GeSiF6 in Fmmm
functional: r²SCAN+rVV10
mean Bader atomic volume of germanium: 16.0 Å³
mean Bader atomic volume of silicon: 2.3 Å³
mean Bader atomic volume of fluorine: 14.8 Å³

Pu2LiK3S6 in C2/m
functional: r²SCAN+rVV10
mean Bader atomic volume of potassium: 20.8 Å³
mean Bader atomic volume of lithium: 4.3 Å³
mean Bader atomic volume of plutonium: 18.8 Å³
mean Bader atomic volume of sulfur: 33.2 Å³

ZnPdZr2 in I4/mmm
functional: r2SCAN
mean Bader atomic volume of zirconium: 15.9 Å³
mean Bader atomic volume of palladium: 22.9 Å³
mean Bader atomic volume of zinc: 18.3 Å³

Sn4Cu2Sr3 in C2/m
functional: r2SCAN
mean Bader atomic volume of strontium: 21.3 Å³
mean Bader atomic volume of copper: 23.3 Å³
mean Bader atomic volume of tin: 37.2 Å³

Sb2O3 in Fd-3m
functional: r²SCAN+rVV10
mean Bader atomic volume of antimony: 21.7 Å³
mean Bader atomic volume of oxygen: 14.0 Å³

Sr3CaCu2O6 in Cm
functional: r²SCAN+U
mean Bader atomic volume of strontium: 16.0 Å³
mean Bader atomic volume of calcium: 12.1 Å³
mean Bader atomic volume of copper: 11.9 Å³
mean Bader atomic volume of oxygen: 14.0 Å³

Mn2CeNa3Se6 in C2/m
functional: r2SCAN
mean Bader atomic volume of sodium: 9.6 Å³
mean Bader atomic volume of cerium: 19.2 Å³
mean Bader atomic volume of manganese: 12.2 Å³
mean Bader atomic volume of selenium: 34.8 Å³

Al2ZnCr in I-4m2
functional: r2SCAN
mean Bader atomic volume of chromium: 14.7 Å³
mean Bader atomic volume of zinc: 17.0 Å³
mean Bader atomic volume of aluminum: 13.2 Å³